Relaxed structures from a DFT study of these cases:
- an O vacancy with 2 La in place of 2 Hf beside it near the interface of orthorhombic HfO2(100) on amorphous SiO2
- an O vacancy near the interface of orthorhombic HfO2(100) on amorphous SiO2

They can include metastable forms and reference structures, such as a clean host or a free molecule. Learned potentials proposed many of the starting structures, and made any amorphous part.

A periodic cell (Hf48La2O173Si37, charge -2), relaxed in r2SCAN:
260
Lattice="11.2608 0 0 0.0512 11.2991 0 0 0 25.829" pbc="T T T"
O 9.639 7.952 0.007
O 11.174 10.186 0.006
O 6.707 1.04 0.112
O 2.866 5.994 0.167
O 4.933 7.61 0.211
O 9.278 1.862 0.261
O 0.339 6.742 0.315
O 7.233 8.821 0.255
O 4.865 4.12 0.382
O 2.452 10.899 0.388
Hf 2.401 1.812 0.947
Hf 9.075 4.082 0.94
Hf 1.091 4.938 0.983
Hf 3.551 9.293 1.135
Hf 11.258 8.553 1.185
Hf 5.874 2.766 1.33
Hf 4.622 5.839 1.289
Hf 6.818 10.668 1.259
Hf 10.43 0.581 1.424
Hf 8.194 7.356 1.403
O 8.768 10.669 1.716
O 4.231 1.561 1.757
O 10.867 3.635 1.814
O 6.561 6.153 1.851
O 1.857 8.383 1.877
O 0.963 1.048 2.428
O 7.675 3.28 2.387
O 2.015 3.356 2.406
O 5.335 10.009 2.399
O 8.863 5.553 2.544
O 9.901 7.865 2.546
O 3.201 5.521 2.633
O 4.159 7.833 2.633
O 6.47 0.982 2.686
O 11 10.16 2.651
O 0.716 6.055 2.915
O 5.293 3.97 2.986
O 7.492 8.591 2.981
O 3.035 10.617 2.988
O 9.77 1.576 3.086
Hf 4.621 0.476 3.607
Hf 0.266 2.799 3.605
Hf 7.047 5.06 3.63
Hf 2.429 7.259 3.617
Hf 9.259 9.616 3.718
Hf 7.927 1.769 4.003
Hf 3.422 4.017 4.001
Hf 10.265 6.243 4.008
Hf 5.646 8.517 3.966
Hf 1.275 10.788 3.97
O 3.478 1.917 4.412
O 5.806 6.45 4.443
O 10.288 4.175 4.472
O 1.24 8.703 4.464
O 8.064 11.009 4.489
O 0.509 1.237 4.989
O 7.271 3.516 5.019
O 9.527 8.039 5.039
O 5.047 10.274 5.007
O 2.737 5.758 5.078
O 6.142 1.25 5.242
O 1.668 3.49 5.161
O 8.437 5.768 5.175
O 3.921 8.004 5.202
O 10.693 10.288 5.229
O 9.122 1.964 5.72
O 4.662 4.194 5.672
O 0.175 6.468 5.682
O 6.911 8.735 5.671
O 2.471 10.992 5.679
Hf 2.289 1.746 6.25
Hf 4.567 6.28 6.249
Hf 9.072 4.036 6.277
Hf 0.078 8.554 6.267
Hf 6.836 10.815 6.27
Hf 10.311 0.569 6.606
Hf 5.85 2.824 6.627
Hf 1.353 5.072 6.63
Hf 8.093 7.363 6.61
Hf 3.648 9.593 6.609
O 4.121 1.687 7.129
O 10.9 3.891 7.091
O 6.405 6.139 7.081
O 1.936 8.446 7.069
O 8.654 10.682 7.112
O 0.842 1.062 7.557
O 3.166 5.559 7.615
O 9.881 7.885 7.617
O 5.415 10.144 7.639
O 7.634 3.367 7.669
O 6.521 1.102 7.844
O 1.969 3.308 7.821
O 8.766 5.623 7.799
O 4.316 7.86 7.777
O 11.005 10.108 7.802
O 0.77 6.193 8.278
O 7.496 8.425 8.337
O 3.065 10.693 8.332
O 9.733 1.651 8.354
O 5.271 3.886 8.372
Hf 2.538 7.345 8.829
Hf 4.761 0.567 8.902
Hf 0.186 2.805 8.898
Hf 6.958 5.162 8.889
Hf 9.212 9.636 8.911
Hf 3.415 3.912 9.236
Hf 10.203 6.376 9.201
Hf 1.211 10.721 9.165
Hf 7.905 1.872 9.295
Hf 5.677 8.566 9.322
O 1.306 8.679 9.632
O 10.248 4.242 9.707
O 3.45 1.817 9.82
O 5.793 6.49 9.783
O 8.112 11.141 9.814
O 0.551 1.188 10.087
O 2.699 5.696 10.117
O 9.516 8.08 10.212
O 5.093 10.384 10.26
O 7.311 3.675 10.371
O 8.395 5.892 10.394
O 3.919 7.985 10.372
O 10.617 10.33 10.36
O 6.123 1.453 10.464
O 1.599 3.42 10.498
O 9.155 2.145 11.041
O 4.493 4.067 10.958
O 11.248 6.356 10.955
O 6.914 8.905 11.007
O 2.113 10.818 11.075
Hf 2.217 1.5 11.434
Hf 9.11 4.208 11.439
Hf 4.203 6.169 11.506
Hf 6.757 11.017 11.578
Hf 10.075 0.429 11.68
Hf 1.365 5.149 11.781
Hf 8.136 7.478 11.793
La 0.388 8.518 11.784
Hf 5.985 3.259 12.069
O 6.077 5.504 12.313
La 3.665 9.5 12.321
O 2.431 7.332 12.36
O 10.868 3.929 12.47
O 8.444 11.117 12.472
O 0.411 1.473 12.606
O 3.61 0.907 12.841
O 8.821 5.779 12.947
O 9.487 8.395 12.905
O 6.205 1.438 12.975
O 1.998 3.28 13.155
O 7.843 3.597 13.242
O 10.762 10.546 13.237
O 5.524 10.485 13.305
Si 0.397 2.876 13.37
O 6.899 7.747 13.384
O 4.639 3.387 13.582
O 1.016 5.789 13.637
O 4.448 6.908 13.56
Si 4.973 0.696 13.73
Si 6.01 6.468 13.667
Si 2.556 6.364 13.919
O 2.171 9.825 13.976
Si 10.001 9.405 14.062
Si 8.136 4.931 14.169
Si 3.227 3.694 14.252
O 11.254 8.591 14.744
O 11.138 2.765 14.847
O 6.731 5.54 14.79
O 3.116 5.128 14.924
O 2.388 7.495 15.113
Si 1.58 8.871 15.102
O 8.897 9.653 15.217
O 4.833 0.937 15.349
O 2.861 2.59 15.425
O 9.092 4.941 15.48
O 0.326 0.361 15.989
Si 11.051 1.861 16.161
Si 4.095 2.049 16.298
O 9.475 1.746 16.509
O 9.468 7.408 16.525
O 5.02 3.372 16.562
O 1.565 9.467 16.638
Si 9.065 8.974 16.678
Si 9.507 5.817 16.784
Si 0.455 10.51 17.137
O 0.57 2.676 17.321
O 7.475 3.206 17.3
O 10.904 5.162 17.286
O 10.269 9.788 17.417
O 7.646 9.125 17.48
O 3.67 1.536 17.8
Si 8.669 2.266 17.797
Si 6.023 3.711 17.766
O 8.59 5.601 18.09
Si 11.104 3.826 18.188
O 6.069 5.262 18.253
O 0.795 0.004 18.501
O 8.061 0.986 18.567
O 9.709 3.135 18.703
O 5.586 2.799 19.033
Si 6.994 8.916 18.954
Si 7.36 5.862 19.063
O 5.374 8.978 19.175
Si 4.255 1.915 19.279
O 7.362 7.424 19.435
O 0.747 4.193 19.453
O 1.215 6.84 19.69
Si 8.371 0.155 19.911
O 7.636 10.047 19.918
O 4.686 0.568 20.049
O 0.478 9.325 20.037
Si 0.274 10.911 19.958
O 9.981 11.209 20.072
O 3.317 2.717 20.355
Si 1.181 5.387 20.413
O 3.002 8.694 20.406
O 7.525 5.067 20.461
Si 1.469 8.191 20.553
Si 4.604 8.754 20.601
O 2.67 5.15 20.963
O 0.939 0.434 21.13
O 7.952 1.068 21.15
O 5.112 4.391 21.209
O 5.128 7.42 21.348
Si 3.6 3.931 21.428
Si 4.662 0.205 21.634
O 5 9.926 21.649
Si 6.605 4.655 21.723
O 0.187 5.461 21.691
O 0.993 7.919 22.079
O 3.243 0.491 22.282
Si 7.219 1.706 22.401
O 7.206 3.308 22.353
Si 1.675 0.678 22.532
O 5.734 1.077 22.47
O 6.512 5.821 22.842
Si 0.429 6.59 22.836
Si 5.434 7.031 22.895
O 3.397 3.654 23.014
O 1.381 2.156 23.122
O 4.069 6.655 23.647
O 1.267 10.878 23.637
O 8.076 1.357 23.732
O 10.323 6.731 23.667
O 6.121 8.26 23.714
O 1.608 6.205 23.845
Si 2.517 2.837 24.116
Si 2.81 6.945 24.666
O 3.306 1.701 24.921
O 2.644 8.475 25.141
Si 7.907 1.882 25.234
Si 5.846 8.669 25.24
Si 1.16 11.039 25.229
Si 10.136 6.401 25.261
O 1.886 3.56 25.474
O 10.639 4.758 25.499
O 7.42 3.385 25.578
O 5.178 10.09 25.632
O 0.589 1.207 25.734
O 8.59 5.855 25.786

A periodic cell (Hf48La2O173Si37), relaxed in HSE06:
260
Lattice="11.2608 0 0 0.0512 11.2991 0 0 0 25.829" pbc="T T T"
O 9.658 7.962 0.027
O 11.198 10.2 0.025
O 6.746 1.06 0.125
O 2.876 6.005 0.151
O 4.953 7.644 0.22
O 9.302 1.885 0.274
O 0.353 6.751 0.318
O 7.255 8.832 0.268
O 4.893 4.131 0.409
O 2.471 10.912 0.379
Hf 2.427 1.815 0.931
Hf 9.103 4.094 0.942
Hf 1.108 4.946 0.954
Hf 3.575 9.302 1.11
Hf 11.283 8.557 1.185
Hf 5.909 2.777 1.338
Hf 4.642 5.865 1.261
Hf 6.842 10.679 1.251
Hf 10.454 0.587 1.415
Hf 8.215 7.367 1.409
O 8.791 10.683 1.742
O 4.257 1.581 1.767
O 10.895 3.673 1.831
O 6.572 6.173 1.877
O 1.882 8.413 1.897
O 0.979 1.065 2.428
O 7.707 3.302 2.405
O 2.048 3.369 2.413
O 5.364 10.034 2.406
O 3.253 5.541 2.634
O 8.884 5.573 2.562
O 4.186 7.861 2.641
O 9.923 7.884 2.556
O 6.502 0.997 2.7
O 11.027 10.172 2.664
O 0.755 6.093 2.924
O 5.336 3.963 3.018
O 7.521 8.613 2.995
O 3.062 10.654 2.997
O 9.804 1.598 3.089
Hf 4.642 0.489 3.591
Hf 0.304 2.805 3.586
Hf 7.07 5.071 3.627
Hf 2.454 7.271 3.599
Hf 9.281 9.634 3.706
Hf 7.964 1.785 3.995
Hf 3.463 4.024 3.983
Hf 10.3 6.262 3.997
Hf 5.67 8.537 3.96
Hf 1.303 10.803 3.962
O 3.529 1.933 4.446
O 10.343 4.201 4.486
O 5.856 6.479 4.479
O 1.295 8.726 4.496
O 8.113 11.037 4.522
O 0.558 1.249 4.99
O 7.324 3.529 5.037
O 9.575 8.056 5.046
O 5.089 10.296 5.019
O 2.79 5.768 5.073
O 1.711 3.502 5.166
O 8.474 5.786 5.178
O 3.96 8.023 5.223
O 10.725 10.305 5.247
O 6.188 1.271 5.271
O 9.175 1.986 5.723
O 4.715 4.217 5.682
O 0.221 6.492 5.692
O 6.961 8.773 5.675
O 2.513 11.012 5.689
Hf 2.316 1.755 6.237
Hf 9.14 4.041 6.236
Hf 4.608 6.288 6.231
Hf 0.116 8.572 6.252
Hf 6.886 10.834 6.258
Hf 10.347 0.585 6.609
Hf 5.889 2.839 6.619
Hf 1.402 5.079 6.597
Hf 8.141 7.392 6.58
Hf 3.675 9.613 6.596
O 10.952 3.923 7.106
O 6.445 6.192 7.139
O 1.966 8.491 7.124
O 4.147 1.761 7.192
O 8.687 10.728 7.167
O 0.864 1.081 7.552
O 3.199 5.574 7.604
O 9.92 7.896 7.622
O 7.677 3.403 7.691
O 5.444 10.182 7.652
O 2 3.317 7.824
O 8.838 5.635 7.758
O 4.367 7.875 7.792
O 11.031 10.113 7.832
O 6.56 1.131 7.876
O 0.848 6.199 8.291
O 7.546 8.493 8.313
O 3.104 10.717 8.346
O 9.766 1.709 8.36
O 5.325 3.961 8.387
Hf 7.074 5.139 8.811
Hf 2.574 7.349 8.812
Hf 4.782 0.609 8.908
Hf 0.22 2.802 8.879
Hf 9.245 9.659 8.915
Hf 10.274 6.368 9.141
Hf 3.449 3.865 9.199
Hf 5.712 8.703 9.248
Hf 1.256 10.672 9.185
Hf 7.937 1.915 9.318
O 10.299 4.26 9.712
O 1.382 8.641 9.74
O 3.489 1.831 9.898
O 6.124 6.618 9.924
O 8.325 11.266 9.93
O 0.603 1.168 10.066
O 2.873 5.681 10.122
O 9.566 8.036 10.192
O 8.495 5.872 10.294
O 4.024 7.985 10.342
O 5.1 10.419 10.274
O 10.667 10.278 10.399
O 6.172 1.458 10.455
O 1.643 3.453 10.518
O 7.298 3.736 10.455
O 7.076 9.119 10.847
O 4.589 4.098 10.938
O 0.122 6.353 10.949
O 9.174 2.224 11.081
O 2.122 10.77 11.096
Hf 4.618 6.151 11.233
Hf 2.178 1.45 11.443
Hf 9.142 4.25 11.417
Hf 8.008 7.503 11.526
Hf 9.984 0.422 11.643
Hf 6.767 11.091 11.606
Hf 1.443 5.211 11.751
La 0.283 8.556 11.836
Hf 6 3.27 12.201
La 3.737 9.452 12.313
O 10.916 4.052 12.453
O 3.053 6.588 12.491
O 6.025 7.473 12.546
O 0.318 1.502 12.573
O 8.414 11.234 12.585
O 8.732 5.923 12.79
O 9.13 8.491 12.825
O 3.479 0.708 12.879
O 5.442 5.183 12.909
O 6.202 1.434 12.981
O 1.969 3.249 13.157
O 10.689 10.473 13.191
Si 0.338 2.906 13.332
O 7.735 3.817 13.317
O 5.493 10.542 13.263
O 4.486 2.878 13.636
O 1.185 5.887 13.59
Si 4.887 0.785 13.737
O 1.944 9.121 13.674
Si 5.641 6.531 13.842
Si 9.768 9.414 13.991
Si 8.123 5.213 14.126
Si 2.69 6.379 14.237
Si 3.153 3.416 14.337
O 4.315 7.1 14.504
O 10.957 8.455 14.635
O 6.91 6.125 14.749
O 11.059 2.86 14.797
O 3.193 4.917 14.8
Si 1.273 8.622 15.065
O 8.721 9.688 15.181
O 4.761 0.835 15.384
O 9.12 5.146 15.386
O 2.735 2.413 15.536
O 2.03 7.27 15.455
O 0.247 0.499 15.93
Si 10.953 1.983 16.137
Si 4.029 1.906 16.382
O 1.357 9.55 16.396
O 9.386 1.847 16.481
O 4.902 3.277 16.576
O 9.392 7.532 16.62
Si 8.935 9.082 16.675
Si 9.428 5.934 16.785
Si 0.343 10.616 17.037
O 0.466 2.804 17.285
O 7.361 3.198 17.286
O 10.799 5.275 17.331
O 10.144 9.948 17.33
O 7.521 9.233 17.461
Si 8.588 2.311 17.798
Si 5.91 3.679 17.77
O 3.637 1.41 17.878
O 8.407 5.607 17.967
Si 10.998 3.917 18.199
O 5.921 5.239 18.218
O 0.769 0.017 18.419
O 8.05 1.013 18.582
O 9.61 3.212 18.688
O 5.513 2.776 19.044
Si 7.222 5.876 18.993
Si 6.926 8.967 18.951
O 5.323 9.069 19.23
Si 4.218 1.866 19.341
O 7.248 7.44 19.334
O 0.659 4.235 19.457
O 1.214 6.855 19.693
Si 8.384 0.16 19.91
O 0.477 9.335 19.938
O 7.668 10.04 19.908
Si 0.285 10.921 19.898
O 10.003 11.251 20.046
O 4.701 0.56 20.131
O 3.265 2.683 20.379
O 7.431 5.096 20.389
Si 1.153 5.407 20.414
Si 1.438 8.217 20.538
O 2.973 8.717 20.456
Si 4.571 8.789 20.651
O 2.642 5.129 20.929
O 0.993 0.391 21.084
O 7.96 1.032 21.172
O 5.072 4.359 21.223
Si 3.556 3.917 21.424
O 5.117 7.443 21.358
Si 4.67 0.208 21.715
Si 6.574 4.652 21.683
O 0.181 5.496 21.704
O 4.969 9.926 21.736
O 0.904 7.982 22.05
O 3.248 0.522 22.341
O 7.218 3.313 22.287
Si 7.236 1.716 22.4
Si 1.667 0.663 22.515
O 5.76 1.075 22.529
O 6.501 5.811 22.81
Si 0.405 6.644 22.824
Si 5.448 7.037 22.889
O 3.333 3.668 23.01
O 1.345 2.131 23.12
O 1.255 10.871 23.63
O 8.108 1.411 23.734
O 4.092 6.683 23.667
O 10.312 6.75 23.679
O 6.163 8.243 23.724
O 1.607 6.297 23.821
Si 2.477 2.828 24.098
Si 2.821 6.974 24.657
O 3.294 1.718 24.915
Si 7.936 1.907 25.236
O 2.667 8.494 25.167
Si 5.88 8.681 25.233
Si 1.177 11.047 25.218
Si 10.147 6.416 25.265
O 1.872 3.558 25.468
O 10.651 4.775 25.505
O 7.444 3.401 25.605
O 5.218 10.102 25.632
O 0.606 1.209 25.74
O 8.611 5.87 25.811

A periodic cell (Hf48La2O173Si37), relaxed in HSE06:
260
Lattice="11.2608 0 0 0.0512 11.2991 0 0 0 25.829" pbc="T T T"
O 9.634 7.963 0.016
O 11.172 10.208 0.022
O 6.716 1.06 0.135
O 2.856 6.009 0.17
O 4.923 7.644 0.223
O 9.274 1.884 0.278
O 0.325 6.75 0.327
O 7.227 8.835 0.271
O 4.868 4.136 0.419
O 2.446 10.917 0.39
Hf 2.402 1.821 0.942
Hf 9.075 4.094 0.945
Hf 1.08 4.944 0.962
Hf 3.543 9.302 1.12
Hf 11.255 8.563 1.181
Hf 5.88 2.778 1.345
Hf 4.616 5.868 1.278
Hf 6.813 10.68 1.262
Hf 10.428 0.591 1.422
Hf 8.19 7.367 1.405
O 8.764 10.686 1.743
O 4.227 1.583 1.779
O 10.865 3.672 1.837
O 6.549 6.174 1.876
O 1.849 8.412 1.903
O 0.951 1.069 2.439
O 7.676 3.302 2.407
O 2.016 3.374 2.424
O 5.333 10.035 2.414
O 9.896 7.885 2.55
O 8.855 5.574 2.565
O 4.153 7.863 2.646
O 6.471 1 2.707
O 3.227 5.544 2.654
O 10.999 10.174 2.662
O 0.727 6.087 2.934
O 5.303 3.965 3.028
O 7.49 8.612 2.995
O 3.032 10.653 3.006
O 9.775 1.598 3.098
Hf 4.612 0.49 3.6
Hf 0.269 2.811 3.6
Hf 7.038 5.072 3.631
Hf 2.421 7.27 3.607
Hf 9.25 9.633 3.705
Hf 7.932 1.784 4.004
Hf 3.429 4.029 3.999
Hf 10.268 6.258 4.001
Hf 5.639 8.535 3.962
Hf 1.271 10.805 3.967
O 3.492 1.935 4.45
O 10.305 4.199 4.497
O 5.812 6.475 4.472
O 1.257 8.724 4.494
O 8.075 11.031 4.515
O 0.522 1.252 5.005
O 7.288 3.531 5.038
O 9.539 8.052 5.041
O 5.053 10.294 5.021
O 2.748 5.774 5.096
O 1.677 3.507 5.187
O 8.442 5.785 5.186
O 3.933 8.024 5.231
O 10.693 10.305 5.241
O 6.161 1.269 5.279
O 9.139 1.986 5.738
O 4.668 4.219 5.703
O 0.179 6.485 5.705
O 6.923 8.766 5.682
O 2.469 11.012 5.701
Hf 2.296 1.759 6.247
Hf 4.567 6.292 6.245
Hf 9.087 4.045 6.258
Hf 0.083 8.568 6.252
Hf 6.845 10.825 6.263
Hf 10.321 0.582 6.595
Hf 5.85 2.838 6.629
Hf 1.359 5.083 6.624
Hf 8.096 7.379 6.58
Hf 3.643 9.61 6.601
O 10.913 3.91 7.121
O 6.41 6.17 7.098
O 1.931 8.476 7.105
O 8.658 10.725 7.14
O 4.12 1.718 7.17
O 0.838 1.092 7.576
O 3.161 5.586 7.64
O 9.87 7.908 7.614
O 5.407 10.168 7.649
O 7.632 3.393 7.682
O 8.777 5.639 7.79
O 4.294 7.898 7.816
O 11.01 10.126 7.819
O 6.506 1.127 7.89
O 1.994 3.333 7.859
O 0.78 6.211 8.318
O 7.495 8.466 8.346
O 9.748 1.674 8.384
O 5.277 3.907 8.416
O 3.071 10.744 8.357
Hf 2.518 7.351 8.822
Hf 4.743 0.59 8.9
Hf 0.199 2.817 8.886
Hf 6.971 5.167 8.853
Hf 9.221 9.654 8.903
Hf 10.179 6.406 9.164
Hf 1.212 10.744 9.162
Hf 7.921 1.857 9.283
Hf 3.428 3.947 9.258
Hf 5.688 8.63 9.271
O 5.737 6.525 9.714
O 1.321 8.701 9.67
O 10.315 4.284 9.751
O 8.094 11.127 9.833
O 3.532 1.883 9.924
O 0.601 1.214 10.116
O 2.75 5.713 10.174
O 9.526 8.09 10.191
O 8.41 5.892 10.342
O 5.12 10.415 10.269
O 7.318 3.677 10.354
O 3.895 8.021 10.444
O 10.63 10.365 10.392
O 6.167 1.467 10.548
O 1.634 3.45 10.504
O 11.233 6.414 11.009
O 6.866 8.866 11.035
O 9.13 2.14 11.065
O 4.561 4.22 11.069
O 2.125 10.811 11.101
Hf 9.082 4.218 11.422
Hf 4.468 6.275 11.387
Hf 2.237 1.475 11.464
Hf 6.811 10.972 11.601
Hf 10.11 0.467 11.723
Hf 1.211 5.13 11.675
Hf 8.158 7.469 11.781
La 0.419 8.65 11.787
Hf 6.044 3.093 12.003
O 6.379 6.013 12.154
La 3.76 9.517 12.322
O 10.88 3.843 12.37
O 2.551 6.511 12.536
O 8.494 11.097 12.493
O 0.468 1.476 12.66
O 9.576 8.445 12.793
O 3.626 0.827 12.908
O 8.897 5.755 12.932
O 6.249 1.364 13.027
O 2.067 3.275 13.119
O 7.716 3.677 13.168
O 4.66 7.316 13.304
O 5.55 10.44 13.348
O 10.796 10.553 13.273
Si 0.438 2.91 13.382
O 4.691 3.302 13.523
Si 6.154 6.827 13.61
O 7.242 7.958 13.562
O 0.79 5.478 13.734
O 2.034 9.352 13.744
Si 5.008 0.648 13.786
Si 9.934 9.422 14.032
Si 8.042 5.007 14.119
Si 3.308 3.551 14.236
Si 2.17 6.157 14.154
O 6.626 5.662 14.646
O 3.222 5.074 14.713
O 11.142 2.811 14.838
O 11.111 8.538 14.779
Si 1.423 8.747 15.092
O 8.847 9.69 15.187
O 2.123 7.3 15.27
O 4.853 0.904 15.394
O 2.89 2.539 15.429
O 8.931 4.971 15.469
O 0.305 0.417 15.974
Si 11.02 1.91 16.162
Si 4.114 2.011 16.351
O 9.445 1.795 16.491
O 9.37 7.421 16.51
O 1.562 9.536 16.502
O 4.993 3.365 16.57
Si 9.022 9 16.65
Si 9.409 5.833 16.767
Si 0.438 10.541 17.093
O 10.825 5.171 17.209
O 0.543 2.726 17.31
O 7.434 3.206 17.305
O 10.275 9.784 17.347
O 7.627 9.186 17.475
O 3.66 1.513 17.828
Si 8.642 2.286 17.799
Si 5.994 3.722 17.783
O 8.547 5.604 18.099
Si 11.053 3.875 18.166
O 6.033 5.275 18.246
O 0.864 11.28 18.467
O 8.058 1.006 18.576
O 9.68 3.164 18.689
O 5.547 2.813 19.04
Si 6.986 8.955 18.955
Si 7.317 5.886 19.067
O 5.37 9.024 19.193
Si 4.235 1.918 19.312
O 0.699 4.265 19.414
O 7.335 7.451 19.4
O 1.22 6.87 19.689
Si 8.387 0.174 19.916
O 7.658 10.064 19.92
Si 0.288 10.918 19.937
O 0.473 9.335 20.025
O 10.002 11.247 20.029
O 4.677 0.583 20.079
O 3.285 2.721 20.364
Si 1.162 5.419 20.405
O 2.997 8.717 20.413
O 7.473 5.104 20.465
Si 1.466 8.214 20.558
Si 4.597 8.78 20.614
O 2.645 5.149 20.944
O 0.964 0.426 21.112
O 7.983 1.07 21.17
O 5.084 4.383 21.23
Si 3.568 3.938 21.431
O 5.12 7.444 21.358
Si 4.661 0.218 21.662
Si 6.576 4.665 21.732
O 0.177 5.492 21.687
O 4.986 9.94 21.674
O 0.979 7.944 22.079
O 3.246 0.515 22.315
O 7.203 3.32 22.338
Si 7.229 1.72 22.402
Si 1.671 0.677 22.528
O 5.751 1.082 22.478
Si 0.414 6.617 22.832
O 6.479 5.824 22.855
Si 5.423 7.051 22.899
O 3.348 3.672 23.015
O 1.357 2.146 23.13
O 1.258 10.884 23.64
O 8.076 1.387 23.745
O 4.058 6.699 23.663
O 10.313 6.744 23.674
O 6.125 8.268 23.727
O 1.59 6.245 23.851
Si 2.486 2.841 24.111
Si 2.795 6.967 24.67
O 3.29 1.725 24.929
Si 7.907 1.902 25.242
O 2.627 8.489 25.174
Si 5.848 8.688 25.242
Si 1.155 11.055 25.227
Si 10.129 6.415 25.263
O 1.865 3.564 25.477
O 10.629 4.771 25.508
O 7.417 3.398 25.605
O 5.185 10.107 25.646
O 0.585 1.218 25.747
O 8.59 5.87 25.808
